Formula	Space group	System	Functional	Remark	Dissolution energy of Pd, referenced to bulk Pd [eV]
Ta5N6	P63/mcm	interstitial Pd	RPBE on r2SCAN geometries	not checked against measurements	4.19